Simulation summary

PbB₂Te₄ [I422]
functional: DFT-HSE06
formation energy: 0.08 eV atom⁻¹

Ni₁₅Pt [P6̄m2]
functional: DFT-PBEsol
formation energy: 0.02 eV atom⁻¹

Zn₂Cd₂SeTe₃ [P3m1]
functional: vdW-DF3-opt2
formation energy: -0.39 eV atom⁻¹

RuPdSi₂ [P4mm]
functional: DFT-PBEsol
formation energy: -0.55 eV atom⁻¹